Simulation summary

compound	space group	theory	zero-frequency electronic refractive index	electronic part of the relative permittivity (εel)	589 nm refractive index	birefringence in the long-wavelength limit	refractive-index anisotropy at 589 nm	Abbe value
C20H12Cl4N2O2	P-1	r2SCAN+rVV10 shifted to the HSE06 gap	1.85	3.41	1.91	0.489	0.564	18